Nb3Ir [Pm-3n] (-0.5% biaxial strain in the (001) plane) was studied in r2SCAN, where its electronic DOS in a window of about ±0.2 eV centered on the Fermi energy equals 0.570 states/eV per atom, its strain-induced change in total energy equals 1.380 meV atom⁻¹ and its average in-plane stress (tensile positive) equals -2.594 GPa. MgHgBeS3 [Imm2, orthorhombic] (under biaxial strain of -3% in the (001) plane) was studied in HSE06, where its maximum first-shell bond length around mercury equals 2.527 angstrom and its strain perpendicular to the (001) plane equals 3.230 %. LaAuSe2 [Pnnm, orthorhombic] (under biaxial strain of -3% in the (010) plane) was studied in PBEsol, where its cell volume per atom equals 26.7 Å3/atom. Within PBEsol, Zr2ZnAl [Pmmm, orthorhombic] is found to have a heat of formation of -0.37 eV atom⁻¹. BaSrTe2 [R-3m, rhombohedral] (uniaxial [11-20] strain of +3%, laterally clamped) was studied in PBEsol, where its strain-induced change in total energy equals 6.007 meV atom⁻¹ and its uniaxial stress (+ tensile, − compressive) equals 1.606 GPa. MgZn4S3Se2 [R3m, rhombohedral] (+1.2% axial strain in the [1-100] direction) was studied in HSE06, where its calculated band gap equals 2.57 eV. MgAg2TiS4 [I-4] was studied in MACE-MPA-0 (machine-learned potential), where its lowest zone-centre optic mode frequency (negative when imaginary) equals 44.88 1/cm. BaGaSb [P3m1, trigonal] was studied in PBEsol, where its heat of formation equals -0.72 eV atom⁻¹.